{"formula": "CH2OH on Mo(321) precovered with 1.2 ethylbenzene molecules per nm²", "case": "1.67 nm² cell, PhEt: ethylbenzene", "xc": "rev-vdW-DF2", "minimum adsorbate–surface C–Mo distance [Å]": 2.35, "minimum adsorbate–surface O–Mo distance [Å]": 2.22, "r_max(C–H), adsorbate-internal bonds [Å]": 1.11, "internal C-O bond length of the adsorbate [Å]": 1.48, "internal O-H bond length of the adsorbate [Å]": 1.00}